Calculations on AlFeLi2O4 (space group I-4) with r²SCAN+U yield a crystallographic density D_x of 3.15 g/cc and a decomposition energy ΔE_d (compound minus competing phases) of 54 meV/atom.